First-principles data

r2SCAN run on amorphous InGaZnO4, O atom (bonded to 2 In, 1 Ga and 1 Zn; 2.64 Å from the defect) at interstitial H (charge -1; as H on metal; nearest metals In at 1.8 Å, In at 1.8 Å, Ga at 2.7 Å, Ga at 3.1 Å and In at 3.2 Å) (remark: not checked against measurements; a learned potential made the glass; usually not the lowest form at this charge; without the cell's charged background, about 0.2 eV higher per unit of positive charge; with the core hole its sign may differ) finished: O 1s BE shift (initial state only) vs. mean O BE of the defect-free film = -0.11 eV, change in the atom's initial-state O 1s binding energy on introducing the defect = -0.16 eV